{"formula": "reduced-density amorphous InGaZnO4 (ρ = 4.75 g cm⁻³)", "case": "In atom (with a share of the trapped electrons; neighbours O at 2.07, 2.15, 2.19 and 2.30 Å; nearest metal In at 2.96 Å; 1.95 Å from the defect) at an O vacancy (charge 0; the missing O was bonded to 3 In; nearest metals In at 1.9 Å, In at 2.0 Å, In at 3.0 Å, Zn at 3.3 Å and In at 3.6 Å)", "xc": "LAK on r²SCAN geometries", "remark": "such values missed their lab check, which had only other elements; a learned potential made the glass", "quadrupole coupling C_Q of ¹¹⁵In [MHz]": 209, "field-gradient asymmetry η": 0.11}